DFT results

- Ti1 W4 (space group Fmmm, orthorhombic), ε_biax = +1.6% in the (001) plane: DFT-PBEsol cell parameter a 3.196 Å, length of lattice vector b 4.550 Å, cell parameter along the c axis 21.98 Å, volumetric mass density 16.28 g/cm^3, average nearest-neighbour interatomic distance 2.713 Å, minimum first-shell distance around W 2.709 Å
- Ir1 O4 Ti1 (space group Cmmm, orthorhombic), uniaxially strained by -2% along [001]: DFT-PBEsol cell parameter a 6.436 Å, length of lattice vector b 6.499 Å, cell parameter along the c axis 2.997 Å, volumetric mass density 8.056 g/cm^3, average nearest-neighbour interatomic distance 1.960 Å, minimum first-shell distance around Ti 1.953 Å
- Li1 O5 P1 V1 (space group Aem2, orthorhombic): PBE+U cell parameter a 4.521 Å, length of lattice vector b 8.863 Å, cell parameter along the c axis 9.137 Å
- S4 Sn1 Ti1, sheet: DFT-PBEsol cell parameter a 3.489 Å, length of lattice vector b 6.211 Å, average nearest-neighbour interatomic distance 2.458 Å, z_max − z_min of the atomic positions 2.904 Å
- Mo1 Se1 Te1 (space group P-6m2, hexagonal), ε_biax = +3.6% in the (0001) plane: rev-vdW-DF2 cell parameter a 3.539 Å, cell parameter along the c axis 13.30 Å, volumetric mass density 6.964 g/cm^3, average nearest-neighbour interatomic distance 2.665 Å, minimum first-shell distance around Se 2.598 Å, distance from Se to its farthest first-shell neighbor 2.598 Å
- Rh1 Tm1 V1 (space group Pnma, orthorhombic): DFT-PBE cell parameter a 6.896 Å, length of lattice vector b 4.284 Å, cell parameter along the c axis 7.591 Å
- F8 Fe1 Mn1 Rb2 (space group P2_1/c, monoclinic): PBE+U cell parameter a 6.248 Å, length of lattice vector b 7.870 Å, cell parameter along the c axis 7.838 Å, conventional unit cell angle β 90.70 degrees
- Si2CGe (space group Pmn21), -0.75% biaxial strain in the (001) plane: DFT-PBEsol cell parameter a 3.274 Å, length of lattice vector b 6.351 Å, cell parameter along the c axis 5.594 Å, volumetric mass density 4.021 g/cm^3, average nearest-neighbour interatomic distance 2.023 Å, minimum first-shell distance around C 1.911 Å